Computed values

Compound; Space group; System; Method; Remark; Result
CeIrAl4Ge2; P4/mmm; -; mBEEF; doubtful: the average over energy may be far from the value at the Fermi level itself, and can even change the other way; DOS near E_F (about ±0.2 eV) 0.724 states/eV per atom
Rh2CoGe; I4/mmm; on the lattice of Rh2CoPb; r²SCAN; doubtful: it relaxed to a cell whose proportions differ from the given one's by over 8%; "DOS near E_F (about ±0.2 eV) 0.442 states/eV per atom; average v_F 4.760 10⁵ m/s; spin polarization around the Fermi energy -16.33 %; C11 0.25 GPa; C12 173.7 GPa; C13 87.41 GPa"
Nb6GaPb; Pm-3; -; DFT-LDA; -; DOS near E_F (about ±0.2 eV) 1.505 states/eV per atom
NbSnS2Se2; C2/m; +4.5% shear strain between [010] and [001]; DFT-LDA; -; DOS near E_F (about ±0.2 eV) 0.422 states/eV per atom
Ti2S2SeTe; Cm; -; DFT-LDA; -; DOS near E_F (about ±0.2 eV) 0.339 states/eV per atom
In3P2Sb; I4/mmm; at 3 GPa; HISS; -; DOS near E_F (about ±0.2 eV) 0.349 states/eV per atom
Fe2Pd3Pt2Ni; Amm2; -3% uniaxial strain along [010]; GGA-PBEsol; -; "DOS near E_F (about ±0.2 eV) 1.019 states/eV per atom; spin polarization around the Fermi energy -36.14 %; max. atomic spin moment m_s 2.895 μ_B; tension-positive uniaxial stress -9.462 GPa"
CaCuO2; P4/mmm; +1.8% shear strain between [001] and [100]; GGA-PBEsol; -; "DOS near E_F (about ±0.2 eV) 0.178 states/eV per atom; average v_F 6.615 10⁵ m/s; E_strain 0.460 meV atom⁻¹; shear component of the stress tensor 0.713 GPa"